First-principles data

LaPdGe2Si (No. 107); PBEsol; atomic volume 19 Å^3/atom
Ga4AlSb5 (Imm2); r2SCAN-L; atomic volume 29 Å^3/atom